Calculated properties

crystal & space group & method & remark & excess enthalpy over a mechanical mixture of Pm$\bar{3}$m FePd$_{3}$ and Pm$\bar{3}$m HfPd$_{3}$ [meV atom⁻¹] \\
\hline
trigonal Pd$_{9}$Fe$_{2}$Hf & P$\bar{3}$m1 & PBEsol+SOC & not the ground state; doubtful: it includes the strain energy of another functional's geometry & 15.79 \\